DFT results

α-cristobalite SiO2 cut along the (101) plane and hydroxylated to 4.9 Q³ Si–OH groups per nm², etch step (*NH)SiF(CH3)2 + HCl(g) → *NH2 + SiClF(CH3)2(g) (HCl breaking the last Si-N back bond), supercell cross-section 1.63 nm² by HSE06-D3(BJ)//r²SCAN+rVV10 with a ωB97M-V cluster correction (remark: not checked against measurements; a proton is already shared or passed in the adsorbed state) -> E_ads of the reactant (negative if bound) -0.54 eV